Calculated properties

SnV4O12 in P-1 by DFT (r2SCAN) => bulk modulus 43 GPa